[PET-OMAD-S (machine-learned potential)] ordered In₀.₅AlGa₀.₅NSb in Pm: compression modulus = 82 GPa
[GGA-PBEsol] RbGeSbI₆ in P312: compression modulus = 9 GPa
[PET-OMat-S (machine-learned potential)] ordered K₁.₅Na₀.₅CuAs in Pm: compression modulus = 20 GPa
[PET-OMat-S (machine-learned potential)] Ti4MoIr3 in I4/mmm: compression modulus = 210 GPa
[PET-OMAD-S (machine-learned potential)] GeSi7C8 in F-43m: compression modulus = 208 GPa
[MACE-MPA-0 (machine-learned potential)] ordered Mg₀.₅Cd₀.₂₅Zn₀.₂₅S in P-4m2: compression modulus = 58 GPa
[PET-OMAD-S (machine-learned potential)] AuSbO₄ in C2/c: compression modulus = 44 GPa
[GGA-PBEsol] FeCoSn₃Si in C2: compression modulus = 120 GPa
[GGA-PBEsol] Al₅As₃O₃ in Pmm2: compression modulus = 75 GPa
[r²SCAN] Nb₃Sb in Pm-3n, at 8 GPa: compression modulus = 215 GPa
[GGA-PBEsol] La₂RhNiB₂N₂ in P-4m2: compression modulus = 176 GPa
[GGA-PBEsol] ordered Cs₀.₅Rb₁.₅KAs in P3m1: compression modulus = 13 GPa
[HSE06+D3(BJ)] Li₂ThBr₆ in P-31m: compression modulus = 18 GPa
[GGA-PBEsol] Pt₅Zn in C2/m: compression modulus = 258 GPa
[GGA-PBEsol] AgIn₂NiBiSb in C2: compression modulus = 79 GPa
[GGA-PBEsol] MnFePd in I4mm (remark: not the ground state): compression modulus = 163 GPa
[GGA-PBEsol] HgPb3Se3Te in R3m: compression modulus = 25 GPa
[MACE-MPA-0 (machine-learned potential)] Rh2Cu3 in R-3m: compression modulus = 132 GPa
[EAM (force field)] Ta₃Ni in P4/mmm: compression modulus = 156 GPa
[GGA-PBEsol] NbMo2C2 in R-3m: compression modulus = 297 GPa
[PET-OMAD-S+D3(BJ) (machine-learned potential)] Sc₂InAl₃N₆ in P-3m1: compression modulus = 230 GPa
[GGA-PBEsol] ordered Mo₀.₃₇₅W₀.₆₂₅ in C2: compression modulus = 307 GPa
[optB88-vdW] LaBrI₂ in Cmcm: compression modulus = 21 GPa
[GGA-PBEsol] ordered MgSe₀.₄Te₀.₆ in I-4m2: compression modulus = 40 GPa
[MACE-MPA-0 (machine-learned potential)] Y3InN in Pm-3m: compression modulus = 84 GPa
[GGA-PBEsol] Ti₂AuZn in I4/mmm: compression modulus = 142 GPa
[rVV10] In3Ga3S3TeSe2 in P31m: compression modulus = 29 GPa
[GGA-PBEsol] Nb4GaSiN2 in P-6m2: compression modulus = 206 GPa
[PET-MAD-S 1.6 (machine-learned potential)] CsNaLi2Se2 in P4mm: compression modulus = 21 GPa
[HSE] L21 HfPd₂Sn: compression modulus = 162 GPa
[revPBE0+SOC] Ga2Al2PSb3 in Fmm2: compression modulus = 60 GPa
[PET-OMat-S (machine-learned potential)] Ti4Ru3Ag in Pmmm: compression modulus = 177 GPa